Computed values

| crystal | theory | remark | inter-site standard deviation of the occupied defect-state Kohn-Sham eigenvalue, charge -1 [eV] |
|---|---|---|---|
| an O vacancy holding one H in amorphous Ga2O3 | DFT (r2SCAN) | a learned potential made the glass; not checked against measurements; leaves out levels buried in the valence band | 0.48 |